First-principles data

TiTaNb [Fmm2], (010) surface / DFT (r2SCAN) / surface energy σ 2.20 J/m²
pyrite-type ruthenium ditelluride, (100) face / DFT (r2SCAN) / surface energy σ 0.89 J/m²
Y16Al15TiO48 [No. 2], (112) face / DFT (r2SCAN) / surface energy σ 1.65 J/m²
Sr2MoO4 [Cmce], (010) surface / r2SCAN+U / surface energy σ 1.03 J/m²
ThCr2Si2C [No. 123], (102) face / DFT (r2SCAN) / surface energy σ 1.77 J/m²
Be8Cd7ZnSn16P32 [No. 81], (121) face / DFT (r2SCAN) (remark: may be polar) / surface energy σ 0.91 J/m²
B1 magnesium oxide, (100) face / r2SCAN+U+rVV10 / surface energy σ 1.27 J/m² [experiment: surface energy = 1.2 J/m² ((100) face, fracture energy, fracture experiments)]
MgGaAlO4 [No. 74], (001) face / DFT (r2SCAN) (remark: may be polar) / surface energy σ 2.26 J/m²
NbSiSb [P4/nmm], (001) surface / DFT-PBEsol / surface energy σ 1.08 J/m²
orthorhombic heptachromium tricarbide, (011) face, non-spin-polarized / DFT-PBEsol / surface energy σ 3.30 J/m²
LiBa7W8O32 [No. 82], (103) face / DFT (r2SCAN) / surface energy σ 0.49 J/m²
Cu16Cd7ZnSi8S32 [No. 8], (11-1) face / DFT (r2SCAN) / surface energy σ 0.60 J/m²